Computed values

[ωB97M-V//r2SCAN+rVV10 with a CCSD(T) cluster correction] α-cristobalite SiO2(101) with 4.9 Q3 silanols per nm², etch step (*O)Si(OH)3 + H2O(g) + H2O(g) → *OH + H2O(g) + Si(OH)4(g) (H2O breaking the last Si-O back bond, with a second H2O as the proton's relay; once the site has reacted with 2 H2O), 1.63 nm^2 surface supercell (remark: r2SCAN+rVV10 missed its lab check on barriers; a higher saddle may lie on the way; the saddle covers only a later part of the step): activation barrier relative to the adsorbed state = 2.59 eV, TS energy relative to separated reactants = 1.24 eV
[G₀W₀@r2SCAN + r2SCAN relaxation energies] periclase (magnesium monoxide), interstitial nitrogen (remark: a lower state may be missing; the host's gap may be too narrow; not converged with the cell's size; not checked against measurements): (0/-1) CTL above the VBM = 4.63 eV